Simulation summary

* glassy germanium-antimony-sulfur (17 at.% Ge, 33 at.% Sb and 50 at.% S): r2SCAN with HSE06's shift (remark: a learned potential made the glass) refractive index at a wavelength of 1550 nm 3.213